First-principles data

Formula	System	Theory	Remark	Spin-up minus spin-down electron count in the atom's Voronoi cell [electrons]
4H-SiC	B_C-Si_C, 4H polytype, charge 0, spin 1/2, on the quasi-cubic site of C and the quasi-cubic site of C, about C1 symmetry, nucleus: C with 4 Si at 1.88 to 1.89 Å, 3.11 Å from the atom with the most spin	r2SCAN on HSE06 geometries	-	0.053
ferroelectric orthorhombic HfO2	Sr_Hf-V_O, charge +1, spin 1/2, on the O site with 3 Hf at a mean 2.10 Å, about C1 symmetry, nucleus: Hf with 8 O at 2.05 to 2.81 Å, 2.81 Å from the atom with the most spin	r2SCAN on HSE06 geometries	this charge is never the stable one; the electron may be partly the host's own	-0.007